When trigonal C2 Cr1 N1 Ti2 [#164] is calculated with DFT-r2SCAN, the magnetization M is 0.0 μB/atom.
We ran r2SCAN+rVV10 on trigonal Ba1 Fe1 N1 O1 [#144] and found that its mean atomic volume is 17 Å3/atom.
When orthorhombic intermetallic Li<sub>2</sub>BaPb [#59] is calculated with DFT-r2SCAN, the shear modulus of elasticity is 14.9 GPa and the modulus of elasticity in tension is 37 GPa.
We ran DFT-HSE06 on Ba2HoCu3O6 [P4/mmm] and found that its density is 6.85 g/cm³ and its energy above the convex hull of competing phases is -8 meV/atom.
When ringwoodite (magnesium orthosilicate) is calculated with DFT-r2SCAN, the r2SCAN high-frequency relative permittivity is 2.90.
When K2NaAlH6 [Fm-3m] is calculated with DFT-r2SCAN, the density is 1.72 g/cm³, the energy above the convex hull of competing phases is -31 meV/atom and the cohesive energy E<sub>c</sub> is 2.39 eV/atom.
When trigonal barium magnesium antimonide (BaMg<sub>5</sub>Sb<sub>4</sub>) [#164] is calculated with DFT-r2SCAN, the magnetization M is 0.0 μB/atom.
When orthorhombic potassium copper manganese selenide (KCuMn<sub>3</sub>Se<sub>4</sub>) [#67] is calculated with DFT-r2SCAN, the mean atomic volume is 26 Å3/atom.
We ran DFT-HSE06 on orthorhombic sodium palladium arsenide (Na<sub>2</sub>PdAs<sub>2</sub>) [#63] and found that its theoretical smallest valence-to-conduction band separation at the same k-point is 1.05 eV.
When monoclinic yttrium bismuth sulfide (Y<sub>3</sub>BiS<sub>6</sub>) [#6] is calculated with r2SCAN with spin-orbit coupling, the overall proportion of CBM spin polarization along one axis from r2SCAN is 88 % and the valley splitting Δ<sub>v</sub> of the valence band edge at the r²SCAN level is 0.000 meV.
When rhombohedral TiOF<sub>2</sub> (titanium oxyfluoride) [#148] is calculated with DFT-r2SCAN, the magnetization M is 0.0 μB/atom.
We ran PBEsol+DMFT at 600 K with a fixed double counting on LuCo3 [R-3m] (double counting: fixed, kelvin: 600) and found that its minimum of the magnetic-ion character at the VBM and at the CBM (DMFT, 0 if gapless or if the gap is set by a wide band) is 0.0 % and its mean long-time local moment on cobalt in dynamical mean-field theory is 0.5 μB.